the reaction RuCp2(g) + 20 O3(g) → Ru(s) + 10 CO2(g) + 5 H2(g) + 20 O2(g) was studied in optB88-vdW//rev-vdW-DF2 (remark: this method missed its lab check, putting depositions too far uphill), where its electronic energy of reaction equals -68.24 eV, its free energy of reaction, ΔG_r, at 200 °C and a partial pressure of 1 bar for each gas equals -77.91 eV, its free energy of reaction, ΔG_r, at 300 °C and a partial pressure of 1 bar for each gas equals -79.83 eV and its free energy of reaction, ΔG_r, at 400 °C and a partial pressure of 1 bar for each gas equals -81.72 eV. Within RPBE//rev-vdW-DF2, the reaction MoO2I2(g) + H2O(g) → Mo(s) + 3/2 O2(g) + 2 HI(g) (remark: this method missed its lab check, putting depositions too far uphill) is found to have an electronic energy of reaction of 7.91 eV, a free energy of reaction, ΔG_r, at 200 °C and a partial pressure of 1 bar for each gas of 6.76 eV, a free energy of reaction, ΔG_r, at 300 °C and a partial pressure of 1 bar for each gas of 6.57 eV and a free energy of reaction, ΔG_r, at 400 °C and a partial pressure of 1 bar for each gas of 6.39 eV.